Computed values

Zr(N(CH3)2)4/Si2H6 thermal ALD of ZrSi2 on the Si-terminated ZrSi2(021) surface (axes c < a < b), doses: 10 Pa for 2 s then 100 Pa for 10 s, with 5 s purges; a mean-field microkinetic model on rev-vdW-DF2 (worse than guessing on published processes) (remark: this model missed its lab check; growth from the precursor alone may be false; the model has no sink for the precursor's carbon, so any that stays limits growth; no growth of ZrSi2, with solid SiC favoured; that may be false, as this functional puts deposition too far uphill); net Si gain per ALD cycle at a substrate temperature of 100 °C: 0.00 atoms/nm²; net Zr gain per ALD cycle at a substrate temperature of 100 °C: 0.00 atoms/nm²
thermal ALD of Ti5Si3 on Si/Ti-terminated Ti5Si3(0001) from Ti(CH3)2Cp2, then SiH3CH3, doses: 10 Pa for 2 s then 100 Pa for 10 s, with 5 s purges; a mean-field microkinetic model on r2SCAN+rVV10//rev-vdW-DF2 (worse than guessing on published processes) (remark: this model missed its lab check; the model has no sink for the precursor's carbon, so any that stays limits growth; saturation is unsure, as dense layers rebuild the surface; no growth of Ti5Si3, with solid TiC favoured; that may be false, as this functional puts deposition too far uphill); net Si gain per ALD cycle at a substrate temperature of 100 °C: 0.00 atoms/nm²; net Ti gain per ALD cycle at a substrate temperature of 100 °C: 0.00 atoms/nm²; net Si gain per ALD cycle at a substrate temperature of 200 °C: 0.00 atoms/nm²; net Ti gain per ALD cycle at a substrate temperature of 200 °C: 0.00 atoms/nm²
thermal ALD of TiSi2 on Si-terminated C49-TiSi2(021) (axes a < c < b) from TiI4, then SiHCl3, then H2, doses: 10 Pa for 2 s then 100 Pa for 10 s then 100 Pa for 10 s, with 5 s purges; a mean-field microkinetic model on optB88-vdW//rev-vdW-DF2 (worse than guessing on published processes) (remark: this model missed its lab check; some by-products' volatility is assumed; saturation is unsure, as dense layers rebuild the surface; no growth of TiSi2, with solid TiCl3 favoured; that may be false, as this functional puts deposition too far uphill); net Si gain per ALD cycle at a substrate temperature of 100 °C: 0.00 atoms/nm²; net Ti gain per ALD cycle at a substrate temperature of 100 °C: 0.00 atoms/nm²